Calculated properties

We ran HSE06 hybrid DFT on the strontium lead telluride Sr4PbTe5 (space group I4/m) and found that its theoretical smallest direct gap is 2.426 eV.

We ran B1WC on the sodium thallium silver telluride NaTlAg2Te2 (space group P-3m1) (constrained to the NaTlAu2Te2 lattice) and found that its theoretical smallest direct gap is 1.112 eV.

We ran sX-LDA on ordered MgS0.5Te0.5 (space group P3m1) (uniaxial strain ∥ [0001]: -3%) and found that its theoretical smallest direct gap is 2.137 eV, its energy relative to the unstrained cell is 4.177 meV/atom and its uniaxial stress, positive in tension is -1.673 GPa.

We ran HSEsol on Be2ZnCdSe4 (space group Pc) and found that its theoretical smallest direct gap is 3.204 eV.

When HfO2 (space group Pbcn) is calculated with rev-vdW-DF2, the theoretical smallest direct gap is 4.813 eV. In the lab, HfO2 (phase not stated) shows a smallest direct gap of 5.9 eV.

We ran DD-r²SCANH on stannic bromide (space group P-43m) and found that its theoretical smallest direct gap is 5.402 eV.

We ran HSE06+D3(BJ) on In3GaSe2S2 (space group R3m) and found that its theoretical smallest direct gap is 1.496 eV, its hole mass (harmonic mean over directions) is 0.311 m_e, its shear modulus (Hill average) is 20.52 GPa, its Young's modulus (Hill average) is 51.52 GPa, its elastic constant C11 is 88.37 GPa and its elastic constant C12 is 27.44 GPa.

We ran optB88-vdW on the barium bismuth oxide Ba4Bi2O (space group I4mm) (constrained to the Sr4Bi2O lattice) and found that its theoretical smallest direct gap is 0.174 eV.

When caesium hydride (space group R3m) is calculated with M06-2X, the theoretical smallest direct gap is 5.101 eV. Experiment gives CsH (Fm-3m) a band gap of 4.4 eV (at zero pressure).

When the mercury gallium selenide HgGa2Se2 (space group R-3m) is calculated with HSE06 hybrid DFT (remark: doubtful: it relaxed to a cell whose proportions differ from the given one's by over 8%), the theoretical smallest direct gap is 2.248 eV.

When FrRb2TaO4 (space group I-42m) (on the lattice of FrK2TaO4) is calculated with MS1, the theoretical smallest direct gap is 4.132 eV.

We ran GLLB-SC on Pb3CdSTe3 (space group Amm2) (constrained to the Pb3ZnSTe3 lattice) and found that its theoretical smallest direct gap is 1.181 eV.

When K2ThPbSeS3 (space group Pm) is calculated with HLE17, the theoretical smallest direct gap is 2.091 eV.

When ordered Sn0.1Ge0.3Si0.6 (space group R3m) ((0001)-plane biaxial strain: +1.2%) is calculated with HSE06 hybrid DFT, the theoretical smallest direct gap is 0.738 eV, the energy relative to the unstrained cell is 3.813 meV/atom and the mean in-plane stress, positive in tension is 2.245 GPa.

When the potassium silver niobium oxide K2AgNbO4 (space group I-4) (constrained to the K2NaNbO4 lattice) is calculated with MVS, the theoretical smallest direct gap is 3.471 eV.

When AlInO2Cl2 (space group Pmm2) is calculated with rVV10, the theoretical smallest direct gap is 3.026 eV.